Computed values

formula	symmetry	method	result
PbAu2F8	I422	r2SCAN shifted to the HSE06 gap	long-wavelength refractive index 1.71; high-frequency dielectric constant 2.93; real refractive index (589 nm) 1.75; Δn (long-wavelength limit) 0.116; Δn at 589 nm 0.128; Abbe number (νd) 29
Ba₂FeWO₆	Immm	r2SCAN+U	Bader partial charge averaged over Ba sites 1.60 e; Bader partial charge averaged over Fe sites 1.52 e; Bader partial charge averaged over W sites 3.14 e; Bader partial charge averaged over O sites -1.31 e
Y2ScMg	Imm2	r²SCAN	reflectivity at 450 nm 53 %; reflectivity at 550 nm 56 %; reflectivity at 633 nm 59 %; reflectivity at 650 nm 58 %
trichloroethane	P2₁/c	r2SCAN+rVV10	energy above the convex hull 145 meV per atom; cohesive energy per atom 3.62 eV atom⁻¹; mass per unit volume 1.85 g/cc
CaMnIn5	P4/mmm	r²SCAN	fractional change in magnetic moment per fractional change in volume 0.56; bulk modulus 45.9 GPa
Rb2Sb2OF10	P21/c	r²SCAN	second-order elastic constant C44 5.3 GPa; second-order elastic constant C55 6.8 GPa; second-order elastic constant C66 7.5 GPa; second-order elastic constant C15 -0.4 GPa; second-order elastic constant C25 2.8 GPa; second-order elastic constant C35 3.0 GPa
K₂U₂ZrSe₆	C2/m	r2SCAN+rVV10	principal EFG component Vzz at the K site -1.34 ×10²¹ V/m²; potassium electric field gradient (EFG) asymmetry parameter 0.12; K NQCC (absolute value) 1.95 MHz; maximum potassium nuclear quadrupole resonance (NQR) frequency 0.978 MHz
TlFeSbF₆	P1	r2SCAN+U	size of the spin moment per iron atom with spin-orbit interaction included 3.37 μ_B; net spin moment μS from a spin-orbit calculation 4.00 μB per formula unit
Zr5TaRh6	C2/m	r²SCAN	Re(ε) at 633 nm 5.7; imaginary permittivity ε″ at 633 nm 24
RbAlUS4	P-1	r2SCAN+rVV10	ΔEf -1.61 eV atom⁻¹
Sc₂AgSn₄	I4/mmm	r²SCAN	theoretical band gap in the presence of spin-orbit coupling 0.00 eV
CsK₂Sn₂Br₇	Imm2	r2SCAN+rVV10	principal EFG component Vzz at the Cs site -1.53 ×10²¹ V/m²; cesium electric field gradient (EFG) asymmetry parameter 0.77; Cs NQCC (absolute value) 0.127 MHz; maximum cesium nuclear quadrupole resonance (NQR) frequency 0.025 MHz; principal EFG component Vzz at the K site 1.61 ×10²¹ V/m²; potassium electric field gradient (EFG) asymmetry parameter 0.82
Nb₃NiSi₃	C2/m	r²SCAN	Bader partial charge averaged over Nb sites 0.99 e; Bader partial charge averaged over Ni sites -0.95 e; Bader partial charge averaged over Si sites -0.68 e
HgPdS₂	C2/c	r2SCAN+rVV10	energy above the convex hull 66 meV per atom; cohesive energy per atom 3.12 eV atom⁻¹; mass per unit volume 6.49 g/cc; formation energy per atom including spin-orbit coupling -0.294 eV atom⁻¹
MgSnTeO₆	P3̄1c	r²SCAN	electron DOS mass mde 0.29 m_e; electron effective density of states (Nc) at 300 K 4e+18 per cm³; energy offset of the second conduction band from the first 2.31 eV; hole effective mass 6.7 m_e; valence band DOS mass 16 m_e; effective density of states in the valence band at 300 K 1.7e+21 per cm³
MgZr3PdPt2In2	Amm2	r²SCAN	per-atom electron population of the occupied In(5s) states 1.2; band center ε_5s − EF of occupied In states -6.29 eV; per-atom electron population of the occupied In(5p) states 2.5; band center ε_5p − EF of occupied In states -2.88 eV